First-principles data

| Compound | Symmetry | Case | Method | Remark | Result | experiment |
|---|---|---|---|---|---|---|
| Ta2Mo2C3 | C2/m | (001) surface, 15.6 Å film | HSE06 | - | workfunction 3.9 eV | - |
| BaY2NiO5 | No. 71 | (100) facet, 7.5 Å slab | HSE06 | not the ground state | surface energy γ 1.2 J m⁻² | - |
| FePd3 | I4/mmm | - | PBEsol | - | D(E) averaged from about 0.4 eV below to about 0.4 eV above E_F 0.904 states/eV per atom; spin polarisation near the Fermi level -32.08 %; maximum local spin moment 3.274 Bohr magnetons | FePd3 (AuCu3 type, Pm-3m): ordered moment = 2.73 μB (for Fe, literature value, atomic order possibly incomplete) |
| ScTi2Al4 | No. 139 | - | TASK | - | D(E) averaged from about 0.4 eV below to about 0.4 eV above E_F 0.727 states/eV per atom | - |
| Hg2Zn3Te5 | Cm | - | Stillinger-Weber (force field) | without LO-TO splitting | maximum zone-center phonon frequency (no LO-TO splitting) 270 cm^-1 | - |
| Ba3Ca3Mg2 | No. 12 | - | r2SCAN | - | D(E) averaged from about 0.4 eV below to about 0.4 eV above E_F 1.129 states/eV per atom | - |
| IrAu2Zn5 | No. 12 | neutral iridium-on-zinc antisite (Ir_Zn) (next to 4 Au, 2 Ir and 6 Zn), 32-atom supercell, elemental reference states | r2SCAN | doubtful | energy of formation 0.8 eV | - |
| Hf8Ni6CuAu | Cm | - | OFR2 | - | calculated band gap 0.0 eV | - |
| Ga2TeSe4 | No. 87 | - | HSE06 | - | cell volume per atom 27 Å³ per atom | - |
| Cu11Sb3 | No. 6 | neutral antimony-on-copper antisite (Sb_Cu) (site 1 of 11), calculated in a cell of 28 atoms | LDA | - | D(E) averaged from about 0.4 eV below to about 0.4 eV above E_F 0.241 states/eV per atom | - |
| CaMo2O4 | No. 74 | tungsten substituting for molybdenum (W_Mo), on 1 of 8 sublattice sites | rev-vdW-DF2 | doubtful: it includes the strain energy of another functional's geometry | ΔE_sub 0.5 eV | - |
| Zr2IrZn | P21/m | (010) surface, 6.5 Å film | MACE-MPA-0 (machine-learned potential) | - | surface energy γ 1.7 J m⁻² | - |
| Ni3Ge4 | C2/m | - | HSE06 | - | calculated band gap 0.0 eV | - |
| Sc3Mn2IrGe3 | No. 38 | - | TPSS | doubtful: it includes the strain energy of another functional's geometry | formation energy from the elements -0.7 eV atom⁻¹ | - |
| GeSi3 | Pmmn | - | EV93 | - | calculated E_g^dir 1.048 eV | - |
| BaIn2Ir4Sn4 | No. 121 | - | MACE-MPA-0 (machine-learned potential) | - | cell volume per atom 23 Å³ per atom | - |
| KLi6IrO6 | R-3m | neutral Li vacancy, 28-atom cell, from the pure elements | optB88-vdW | doubtful: it includes the strain energy of another functional's geometry | energy of formation 3.0 eV | - |
| UOS | No. 129 | arsenic substituting for sulfur (As_S), on 1 of 8 sublattice sites | r2SCAN | doubtful: it includes the strain energy of another functional's geometry | ΔE_sub 2.4 eV | - |
| CaIn2 | No. 194 | silver substituting for indium (Ag_In), with 25% silver | LDA | - | D(E) averaged from about 0.4 eV below to about 0.4 eV above E_F 0.475 states/eV per atom | - |
| V2WSi6 | C222 | - | PBEsol | - | formation energy from the elements -0.5 eV atom⁻¹ | - |
| ZrWGe | No. 62 | neutral vacant germanium site (Va_Ge), calculated in a cell of 24 atoms | LDA | - | D(E) averaged from about 0.4 eV below to about 0.4 eV above E_F 0.491 states/eV per atom | - |
| MgTeMoO6 | P21212 | sheet, 1 layer | optB88-vdW | - | calculated E_g^dir 3.325 eV | - |
| Be4B | No. 129 | zinc substituting for beryllium (Zn_Be) (11-fold site), with 12.5% zinc | HSEsol | - | D(E) averaged from about 0.4 eV below to about 0.4 eV above E_F 0.083 states/eV per atom | - |
| SrNi2Al9 | No. 191 | neutral vacant aluminum site (Va_Al) (2-fold site), 24-atom supercell, elemental reference states | rSCAN | doubtful: it includes the strain energy of another functional's geometry | energy of formation 0.9 eV | - |
| MgCr5Te3Se5 | No. 8 | - | optB88-vdW | - | spin polarisation near the Fermi level 94.24 %; maximum local spin moment 3.691 Bohr magnetons | - |
| Ba3CaFe2O9 | No. 164 | indium substituting for iron (In_Fe), on 1 of 4 sublattice sites | r2SCAN | doubtful: the moment doesn't fit the electron count, so bands are partly filled on this k-mesh | calculated largest gap near E_F 0.690 eV; calculated energy gap between occupied and unoccupied states 0.000 eV | - |
| Pd6AuZn | No. 123 | - | MS-PBEl | - | D(E) averaged from about 0.4 eV below to about 0.4 eV above E_F 0.921 states/eV per atom | - |
| TaTi2C2Si | No. 164 | neutral interstitial nitrogen (N_i), calculated in a cell of 48 atoms | WC | - | D(E) averaged from about 0.4 eV below to about 0.4 eV above E_F 0.285 states/eV per atom | - |
| Ti3Pd4Ag | No. 51 | - | r2SCAN | - | lattice parameter a 9.146 Å; b 5.687 Å; length of lattice vector c 4.760 Å | - |
| LaAg4Si2 | P2/m | - | r2SCAN | - | cell volume per atom 19 Å³ per atom | - |
| Ga8P5As3 | No. 1 | - | revM06 | - | calculated largest gap near E_F 3.438 eV; calculated energy gap between occupied and unoccupied states 3.438 eV | - |
| LaIrSb | P-62m | - | MACE-MPA-0 (machine-learned potential) | - | C44 36.86 GPa; Hill-averaged Poisson ratio 0.341; polycrystalline longitudinal sound velocity 3.712 km s⁻¹; polycrystalline shear wave velocity 1.825 km s⁻¹; Debye temperature Θ_D from the average sound velocity 213.2 K | - |